First-principles data

- gas-phase reaction Sn(guan)2 → Sn(guan) + guan, guan: N,N'-diisopropyl-2-dimethylamidoguanidinato: a collision-limit estimate on r2SCAN-D4//PBE0-D3(BJ) (remark: not checked against measurements) log10 of an upper bound on the high-pressure rate constant in s⁻¹ at 200 °C -7.8, log10 of an upper bound on the high-pressure rate constant in s⁻¹ at 300 °C -2.6, log10 of an upper bound on the high-pressure rate constant in s⁻¹ at 400 °C 1.1
- gas-phase reaction Sb(iBu)3 → Sb(iBu)2 + iBu: a collision-limit estimate on PBE0-D3(BJ) (remark: not checked against measurements) log10 of an upper bound on the high-pressure rate constant in s⁻¹ at 200 °C -4.8, log10 of an upper bound on the high-pressure rate constant in s⁻¹ at 300 °C -0.3, log10 of an upper bound on the high-pressure rate constant in s⁻¹ at 400 °C 2.9
- the gas-phase reaction Al(CH2SiMe3)Cl2 → AlCl2 + CH2SiMe3: a collision-limit estimate on PBE0-D3(BJ) (remark: not checked against measurements) log10 of an upper bound on the high-pressure rate constant in s⁻¹ at 200 °C -18.2, log10 of an upper bound on the high-pressure rate constant in s⁻¹ at 300 °C -11.5, log10 of an upper bound on the high-pressure rate constant in s⁻¹ at 400 °C -6.8
- gas-phase reaction BMe2(CH2SiMe3) → BMe2 + CH2SiMe3: a collision-limit estimate on r2SCAN-D4//PBE0-D3(BJ) (remark: not checked against measurements) log10 of an upper bound on the high-pressure rate constant in s⁻¹ at 200 °C -24.5, log10 of an upper bound on the high-pressure rate constant in s⁻¹ at 300 °C -16.6, log10 of an upper bound on the high-pressure rate constant in s⁻¹ at 400 °C -11.1
- gas-phase reaction Hf(OMe)3(OEt) → Hf(OMe)3 + OEt: a collision-limit estimate on PBE0-D3(BJ) (remark: not checked against measurements) log10 of an upper bound on the high-pressure rate constant in s⁻¹ at 200 °C -30.0, log10 of an upper bound on the high-pressure rate constant in s⁻¹ at 300 °C -21.0, log10 of an upper bound on the high-pressure rate constant in s⁻¹ at 400 °C -14.7
- gas-phase reaction SbBr3 → SbBr2 + Br: a collision-limit estimate on CCSD(T)//PBE0-D3(BJ) (remark: not checked against measurements) log10 of an upper bound on the high-pressure rate constant in s⁻¹ at 200 °C -12.0, log10 of an upper bound on the high-pressure rate constant in s⁻¹ at 300 °C -7.0, log10 of an upper bound on the high-pressure rate constant in s⁻¹ at 400 °C -3.4
- gas-phase reaction FeCpCl(CO)2 → FeCl(CO)2 + Cp: a collision-limit estimate on PBE0-D3(BJ) (remark: not checked against measurements; a ground state's spin is unsure) log10 of an upper bound on the high-pressure rate constant in s⁻¹ at 200 °C -5.0, log10 of an upper bound on the high-pressure rate constant in s⁻¹ at 300 °C -0.3, log10 of an upper bound on the high-pressure rate constant in s⁻¹ at 400 °C 3.0
- gas-phase reaction Ag(hfac)(thf) → Ag(hfac) + THF, hfac: hexafluoroacetylacetonato, thf: tetrahydrofuran: a collision-limit estimate on PBE0-D3(BJ) (remark: not checked against measurements) log10 of an upper bound on the high-pressure rate constant in s⁻¹ at 200 °C 10.2, log10 of an upper bound on the high-pressure rate constant in s⁻¹ at 300 °C 11.7, log10 of an upper bound on the high-pressure rate constant in s⁻¹ at 400 °C 12.8
- the gas-phase reaction Ti(NEt2)(OMe)3 → Ti(NEt2)(OMe)2 + OMe: a collision-limit estimate on r2SCAN-D4//PBE0-D3(BJ) (remark: not checked against measurements) log10 of an upper bound on the high-pressure rate constant in s⁻¹ at 200 °C -24.9, log10 of an upper bound on the high-pressure rate constant in s⁻¹ at 300 °C -17.2, log10 of an upper bound on the high-pressure rate constant in s⁻¹ at 400 °C -11.7
- the gas-phase reaction AlMe2Cl(AsH3) → AlMe2Cl + AsH3: a collision-limit estimate on ωB97M-V//PBE0-D3(BJ) (remark: not checked against measurements; at the collision or kT/h limit) log10 of an upper bound on the high-pressure rate constant in s⁻¹ at 200 °C 13.0
- gas-phase reaction MoO2I2 → MoOI2 + O: a collision-limit estimate on r2SCAN-D4//PBE0-D3(BJ) (remark: not checked against measurements) log10 of an upper bound on the high-pressure rate constant in s⁻¹ at 200 °C -50.1, log10 of an upper bound on the high-pressure rate constant in s⁻¹ at 300 °C -38.2, log10 of an upper bound on the high-pressure rate constant in s⁻¹ at 400 °C -29.9
- the gas-phase reaction LaCl2(NiPr2) → LaCl2 + NiPr2: a collision-limit estimate on PBE0-D3(BJ) (remark: not checked against measurements) log10 of an upper bound on the high-pressure rate constant in s⁻¹ at 200 °C -20.3, log10 of an upper bound on the high-pressure rate constant in s⁻¹ at 300 °C -13.3, log10 of an upper bound on the high-pressure rate constant in s⁻¹ at 400 °C -8.4
- the gas-phase reaction Mg(SiH3)Cl → MgCl + SiH3: a collision-limit estimate on r2SCAN-D4//PBE0-D3(BJ) (remark: not checked against measurements) log10 of an upper bound on the high-pressure rate constant in s⁻¹ at 200 °C -7.7, log10 of an upper bound on the high-pressure rate constant in s⁻¹ at 300 °C -3.3, log10 of an upper bound on the high-pressure rate constant in s⁻¹ at 400 °C -0.3
- gas-phase reaction Ga(NEt2) → Ga + NEt2: a collision-limit estimate on ωB97M(2)//PBE0-D3(BJ) (remark: not checked against measurements) log10 of an upper bound on the high-pressure rate constant in s⁻¹ at 200 °C -17.0, log10 of an upper bound on the high-pressure rate constant in s⁻¹ at 300 °C -11.1, log10 of an upper bound on the high-pressure rate constant in s⁻¹ at 400 °C -7.0
- gas-phase reaction Zr(NHtBu)(OMe)3 → Zr(OMe)3 + NHtBu: a collision-limit estimate on CCSD(T)//PBE0-D3(BJ) (remark: not checked against measurements) log10 of an upper bound on the high-pressure rate constant in s⁻¹ at 200 °C -22.6, log10 of an upper bound on the high-pressure rate constant in s⁻¹ at 300 °C -15.0, log10 of an upper bound on the high-pressure rate constant in s⁻¹ at 400 °C -9.7
- gas-phase reaction [GaMe2(OEt)]2 → 2 GaMe2(OEt): a collision-limit estimate on PBE0-D3(BJ) (remark: not checked against measurements) log10 of an upper bound on the high-pressure rate constant in s⁻¹ at 200 °C 0.3, log10 of an upper bound on the high-pressure rate constant in s⁻¹ at 300 °C 3.8, log10 of an upper bound on the high-pressure rate constant in s⁻¹ at 400 °C 6.2